Task: estimate the GGA-PBEsol result for Cu2SeSO8 (Amm2).
Answer: magnetic moment 0.17 μ_B/atom

Q: What does GGA-PBEsol give for the (001) surface of diamond-cubic Ge (Fd-3m) (7.1 Å film, hydrogen-capped)?
A: The centre-to-centre vertical distance between the film's highest and lowest atoms other than hydrogen is 5.591 Å and the shortest distance between non-H atoms is 2.441 Å.

Q: What does GGA-PBE give for a Sb dopant on a Ge site (Sb_Ge) in GePd2Si (Pmn2_1) (under -3% of biaxial strain in the (010) plane (on the ordered crystal's own axes), 12.5% Sb)?
A: The electronic density of states near the Fermi level (within about 0.4 eV) is 0.276 states/eV per atom.

Task: estimate the GGA-PBEsol result for Hf2N8Si3Zr (P1).
Answer: mean Zr–neighbor distance (4 nearest neighbors) 2.098 Å

Q: What does GGA-PBEsol give for the (11-20) surface of MgHgSeTe (R3m) (6.7 Å film)?
A: The ionization potential is 5.39 eV.

Q: What does MACE-MPA-0 (machine-learned potential) give for the (100) facet of Fe2Ni3 (C2/m) (10.7 Å film)?
A: The surface energy is 2.55 J m-2.

Task: estimate the PBE+D4 result for an As dopant on a Si site (As_Si) in FeB-type LaSi (Pnma) (1 in 16).
Answer: electronic density of states near the Fermi level (within about 0.4 eV) 0.736 states/eV per atom

Task: estimate the PBE+D3(BJ) result for a S dopant on a Se site (S_Se) (next to 3 Ti) in HfSe4Ti (P-3m1) (1 in 16).
Answer: substitutional energy -0.37 eV